DFT results

With LAK, we obtain for rhombohedral Ag4Al3GaO8 (R-3m, #166) a mean electron effective mass of 0.48 electron masses.